r²SCAN with HSE06's shift gives a-Ge₂₀Te₆₇S₁₃ (at.%) (remark: a learned potential made the glass; this method failed a lab check: Tauc gap, between like materials) a calculated optical band gap (Tauc) of 0.663 eV.

r²SCAN with HSE06's shift predicts that a-Sb₅₈Se₄₂ (at.%) (remark: a learned potential made the glass; this method failed a lab check: Tauc gap, between like materials) has a calculated optical band gap (Tauc) of 0.514 eV.

r²SCAN with HSE06's shift gives amorphous Si34Al23B22Li21 oxide (remark: a learned potential made the glass) a calculated optical band gap (Tauc) of 6.980 eV and a refractive index at 633 nm of 1.536.

r²SCAN with HSE06's shift predicts that a-Si₀.₅₇Al₀.₄₃O₁.₅₃N₀.₁₇ (remark: a learned potential made the glass) has a calculated optical band gap (Tauc) of 6.093 eV and a refractive index at 633 nm of 1.615.

r²SCAN with HSE06's shift predicts that a-Ge₁₈As₃₂S₅₀ (at.%) (remark: a learned potential made the glass; this method failed a lab check: Tauc gap, between like materials) has a calculated optical band gap (Tauc) of 1.755 eV.

r²SCAN with HSE06's shift predicts that a-(ZrO₂)₀.₄₆₃(Ta₂O₅)₀.₂₂(SiO₂)₀.₃₁₇ (remark: a learned potential made the glass) has a calculated optical band gap (Tauc) of 5.081 eV and a refractive index at 633 nm of 1.939.

r²SCAN with HSE06's shift predicts that a-(Al₂O₃)₀.₄₇₁(SiO₂)₀.₅₂₉ (remark: a learned potential made the glass) has a calculated optical band gap (Tauc) of 6.114 eV and a refractive index at 633 nm of 1.609.

r²SCAN with HSE06's shift predicts that a-Ge₁₆Sb₁₆Se₆₈ (at.%) (remark: a learned potential made the glass; this method failed a lab check: Tauc gap, between like materials) has a calculated optical band gap (Tauc) of 1.606 eV.